* MoP in P-6m2, Rh diffusing by the vacancy mechanism, substitutional on the P site, paired with V_P: PBEsol on r2SCAN geometries (remark: not checked against measurements; an upper bound; activation energies built on it missed their lab check) Em in the (001) plane 1.92 eV, upper-bound activation energy for migration in three dimensions 3.56 eV, E_saddle,max (solute hops) − E_min (solute–vacancy pair) 1.23 eV
* diffusion of the pair of substitutional Co and a vacancy on Cu sites in bulk θ-CuAl2: RPBE (remark: not checked against measurements) diffusion barrier 1.87 eV
* diffusion of the pair of substitutional As and a vacancy on Si sites in bulk tetragonal MoSi2: r2SCAN (remark: this method missed its lab check) diffusion barrier 0.91 eV